Within RPBE//r²SCAN+rVV10, the reaction Al(OCH3)2* + F* → Al vacancy + AlF(OCH3)2(g) at a top Al atom (originally bonded to 3 O and 3 F) on α-Al2O3(0001) slab with a fluorinated surface holding 15.3 F per nm² (1.37 nm² slab cell) (remark: not checked against measurements; a state may be metastable) is found to have a desorption energy of the etch product of 2.31 eV.
Within RPBE//r²SCAN+rVV10, the reaction Ti(acac)4* + 4 H* (on O) → Ti vacancy holding 4 H + Ti(acac)4(g) at a top Ti atom (originally bonded to 5 O) on bare rutile TiO2(110) (1.15 nm² cell) (remark: not checked against measurements; a state may be metastable; crowded by its periodic images; sensitive to the slab's thickness) is found to have a desorption energy of the etch product of -1.87 eV.
The reaction Al(C2H5)3* → Al(C2H5)3(g) at the added Al atom (originally bonded to 5 F) on (01-12) face of α-AlF3 after addition of one AlF3 formula unit (1.92 nm² slab cell) was studied in r²SCAN+rVV10 (remark: not checked against measurements; a state may be metastable), where its desorption energy of the etch product equals 2.32 eV.
The reaction Hf(N2H4)2* + 4 Cl* → Hf vacancy + HfCl4(N2H4)2(g) at a top Hf atom (originally bonded to 4 O and 3 Cl) on chlorinated (-111)-oriented slab of monoclinic HfO2 with 9.2 × 10¹⁴ chlorine atoms per cm² (1.31 nm² slab cell) was studied in ωB97M-V//r²SCAN+rVV10 (remark: not checked against measurements; includes the strain of a crowded layer; may include a rearrangement of the surface), where its desorption energy of the etch product equals 2.41 eV.
Within rev-vdW-DF2//r²SCAN+rVV10, the reaction Zr(C2H5)* + 3 F* → Zr vacancy + ZrF3(C2H5)(g) at a top Zr atom (originally bonded to 6 F) on β-ZrF4(100) surface (1.54 nm² slab cell) (remark: not checked against measurements) is found to have a desorption energy of the etch product of 2.80 eV.
The reaction Zn(CO)2* + 2 F* → Zn vacancy + ZnF2(CO)2(g) at a top Zn atom (originally bonded to 4 F and 1 O) on fluorinated wurtzite ZnO(10-10) with 11.9 F/nm² (1.34 nm² slab cell) was studied in ωB97M-V//r²SCAN+rVV10 (remark: not checked against measurements; a state may be metastable; the surface is metastable, as it has a lower form), where its desorption energy of the etch product equals 3.09 eV.
Within HSE06-D3(BJ)//r²SCAN+rVV10, the reaction Sn(hfac)2* + 2 F* → Sn vacancy + SnF2(hfac)2(g) at a top Sn atom (originally bonded to 5 O and 1 F) on fluorine-terminated rutile SnO2(110) at 9.3 F nm⁻² (1.29 nm² slab cell) (remark: not checked against measurements; a state may be metastable; crowded by its periodic images; sensitive to the slab's thickness) is found to have a desorption energy of the etch product of 2.82 eV.
Within r²SCAN+rVV10, the reaction HfCl2* + 2 F* → Hf vacancy + HfF2Cl2(g) at a top Hf atom (originally bonded to already come out onto the surface, 6.3 Å from its site, and has 6 F) on fluorinated monoclinic HfO2(-111) surface at a F coverage of 18.3 nm⁻² (surface: rebuilt, cell area: 1.31 nm²) (remark: not checked against measurements; the surface has many rebuilt forms, and lower ones may exist; the surface is metastable, as it has a lower form) is found to have a desorption energy of the etch product of 2.75 eV.